DFT results

Calculations on the (110) surface of Sn4AlInNa2 (space group C2, No. 5) with DFT (r2SCAN) (remark: may be polar) yield an E_surf of 0.55 J m-2.
With DFT (r2SCAN), we obtain for SnGe2N4 (space group R-3m) a shear modulus of 80 GPa and a Young's modulus of 189 GPa.